Calculated properties

r2SCAN+rVV10 gives HfCl4 adsorbed on a full inhibitor layer of acetic acid (bound by AcOH → C2H3O2* + ½ H2; 6.7 per nm²), less one molecule per cell, on bare Cu(111) (1.48 nm² cell) (remark: the inhibitors move aside, over an unknown barrier) a minimum interatomic distance between Cl of the adsorbed molecule and Cu of the substrate surface of 2.35 Å, a shortest hafnium–oxygen distance, from the molecule to an inhibitor of 2.06 Å, a vertical distance of the precursor's Hf above the undisturbed layer's highest heavy atom of 0.4 Å and a Q_Bader(adsorbate) of -0.04 e.
r2SCAN+rVV10 gives MoCl5 adsorbed on a full inhibitor layer of acetylacetone (enol) (bound by Hacac + OH* → C5H7O2* + H2O; 2.8 per nm²), less one molecule per cell, on Cu2O(100) surface bearing 5.6 bridging OH groups per nm², representing the native oxide of copper (in-plane cell area 1.43 nm²) a minimum interatomic distance between Cl of the adsorbed molecule and Cu of the substrate surface of 2.58 Å, a minimum interatomic distance between Mo of the adsorbed molecule and O of the substrate surface of 2.22 Å, a vertical distance of the precursor's Mo above the undisturbed layer's highest heavy atom of -1.1 Å and a Q_Bader(adsorbate) of -1.01 e.